DFT results

Q: What does HSE06 give for N_Al in w-aluminum nitride (net spin moment: 2 μB for charge -2, 1 μB for charge -3, metastable defect configuration for charge -3) (remark: such energies were too low in their lab check)?
A: The vertical optical ionization energy, electron to the conduction band, initial charge state -3 is 2.72 eV and the Eem^vert (h⁺ capture, initial q = -3) is 2.87 eV.

Q: What does HISS give for an O vacancy near the interface of orthorhombic Hf0.5Zr0.5O2(100) on amorphous SiO2 (5.9 Å into the orthorhombic Hf0.5Zr0.5O2 from interface 1, at a site bonded to 1 Hf + 2 Zr, Fermi level at the VBM of orthorhombic Hf0.5Zr0.5O2, against O2 molecules) (remark: one site in one model; not checked against measurements)?
A: The defect formation energy in charge state +2 is -2.10 eV, the defect formation energy in charge state +1 is 2.15 eV, the defect formation energy in charge state 0 is 6.88 eV, the defect formation energy in charge state -1 is 12.68 eV and the defect formation energy in charge state -2 is 18.63 eV.